Calculated properties

Task: estimate the r²SCAN+rVV10 result for the reaction Hf(NEtMe)4 → C12H31HfN4* + H* (by C-H scission; Hf(NEtMe)4 = tetrakis(ethylmethylamido)hafnium) at a full inhibitor layer of 3-hexyne (bound by hexyne → C6H9* + ½ H2; 3.2 per nm²), less one molecule per cell, on bare ruthenium(0001) (1.57 nm² surface unit cell) (remark: not checked against measurements; a product has no bond to the surface, and might desorb).
Answer: reaction energy to the adsorbed products, relative to the separated reactants -0.25 eV